Calculated properties

Y2Pd2O5 (P42/m)
functional: HSE
computed smallest direct gap: 3.16 eV
computed SOC-corrected band gap: 2.98 eV

Hf₂PdZn₃ (Fmmm)
functional: r²SCAN
D(EF) with spin-orbit interaction: 0.73 per eV per atom

NaCeSiS₄ (P2₁/m)
functional: r²SCAN
zz component of the Na electric-field-gradient tensor in its principal axis system: 0.37 ×10²¹ V/m²
EFG asymmetry (Na): 0.90
absolute value of the nuclear quadrupole coupling constant of sodium: 0.928 MHz
max. NQR freq. (Na): 0.523 MHz
zz component of the Si electric-field-gradient tensor in its principal axis system: -1.11 ×10²¹ V/m²
EFG asymmetry (Si): 0.27

Sc3IrIn3Si2 (P-62m)
functional: r²SCAN
reflectivity (450 nm): 52 %
reflectivity (550 nm): 46 %
reflectivity (633 nm): 49 %
reflectivity (650 nm): 50 %

C16H12K2O6 (P21/c)
functional: r2SCAN+rVV10
elastic modulus c44: 8.0 GPa
elastic modulus c55: 10.8 GPa
elastic modulus c66: 11.3 GPa
elastic modulus c15: 9.0 GPa
elastic modulus c25: 1.9 GPa
elastic modulus c35: -6.0 GPa

PuSbCl₆ (R-3)
functional: r2SCAN+rVV10
effective mass of electrons: 6.10 mₑ

Rh₂Cu₃Zn₃ (Pmmm)
functional: r²SCAN
volume-specific absorption cross-section σ_abs/V of a small sphere in H₂O (400–700 nm): 15 μm²/μm³
volume-specific absorption cross-section σ_abs/V of a small sphere in H₂O (700–1350 nm): 5.3 μm²/μm³

RbAgMnCl4 (P21/m)
functional: r2SCAN+U+rVV10
n(Cl 3p) per atom summed over filled states: 5.7
VBM-referenced center of mass of the occupied Cl 3p partial DOS: -2.42 eV